According to r²SCAN with HSE06 band edges, the point defect V_As in ordered Ga0.25Al0.75As (P-43m) (in the growth that favours it most) (remark: further charges may be stable) has a defect formation energy ΔHD,q (q = +3, EF = EV) of 1.94 eV, a defect formation energy ΔHD,q (q = +2, EF = EV) of 2.26 eV, a defect formation energy ΔHD,q (q = +1, EF = EV) of 2.44 eV, a defect formation energy ΔHD,q (q = 0, EF = EV) of 3.57 eV, a defect formation energy ΔHD,q (q = -1, EF = EV) of 4.57 eV and a defect formation energy ΔHD,q (q = -2, EF = EV) of 6.60 eV.

At the r²SCAN+rVV10 level, the (0001) hafnium disulfide surface (R-3m) (S termination above Hf, S and S) shows an E_surf of 0.14 J m⁻².

At the DD-RSH-CAM level, the point defect V_S in AuPS4 (P-1) (site 2i at 0.19 0.77 0.48) (remark: From another starting structure this defect rearranged the whole cell, so a lower form exists, its energies are upper limits, and its levels may be wrong) shows a (0/-) CTL above the VBM of 2.05 eV and a (0/-) CTL below the CBM of 0.38 eV.

At the r²SCAN+rVV10 level, the (110) surface of MgHg3Te4 (Pmn21) (ending in HgTe over HgTe, HgTe and MgTe, from the bulk band edges) shows an E_vac − E_CBM of 4.86 eV.

According to r²SCAN with HSE06 band edges, the point defect Mo_As in Hg2(AsO4)F (C2/c) (in equilibrium with the phases into which the crystal would decompose) has a defect formation enthalpy with the Fermi energy at midgap of -0.09 eV.

According to r2SCAN meta-GGA, the (0001) surface of GdNi3 (R-3m) (ending in half a plane of Ni over Gd) has a WF of 3.05 eV.

According to r²SCAN with HSE06 band edges, the point defect La_i in β-La2WO6 (P2_12_12_1) has a (3+/2+) CTL above the VBM of 3.49 eV, a (3+/2+) CTL below the CBM of 1.25 eV, a (2+/+) CTL above the VBM of 3.98 eV, a (2+/+) CTL below the CBM of 0.77 eV, a (+/0) CTL above the VBM of 4.07 eV and a (+/0) CTL below the CBM of 0.67 eV.

According to r2SCAN meta-GGA, the (0 0 1) V3Cr2Ga surface (P4/mmm) (V termination above Cr) has a WF of 3.58 eV.

According to r2SCAN meta-GGA, the (0 0 1) LiPd2Tl surface (I4/mmm) (half a layer of LiTl termination above 2 Pd) has an E_surf of 1.16 J m⁻².

According to HSE06 hybrid DFT, the (1 1 0) Ag2Al2TeS3 surface (C2) (Ag termination above S, from the bulk band edges) has an ionization energy of 6.43 eV.

At the HSE06 hybrid DFT level, the point defect Lu_i in Lu3B5O12 (Pmna) shows a (3+/2+) CTL above the VBM of 4.78 eV, a (3+/2+) CTL below the CBM of 2.39 eV, a (2+/+) CTL above the VBM of 5.39 eV, a (2+/+) CTL below the CBM of 1.77 eV, a (+/0) CTL above the VBM of 5.89 eV and a (+/0) CTL below the CBM of 1.28 eV.

According to r²SCAN with HSE06 band edges, interstitial H in Cu2MoO4 (Fddd) has a number of unpaired electrons (q = +1) of 0.00, a number of unpaired electrons (q = 0) of 1 and a number of unpaired electrons (q = -1) of 0.00.